Q: What does r²SCAN+rVV10 give for the (011) surface plane of orthorhombic GaSr4Sb (No. 62)?
A: The work function is 2.50 eV.